DFT results

## NaCl-type AlN with 4.17% Mg and 4.17% Sn substitution on the cation sublattice, unstressed, disorder represented by a single Al44Mg2Sn2N48 quasirandom cell
r2SCAN+rVV10 results
cell volume per cation: 16.91 Å³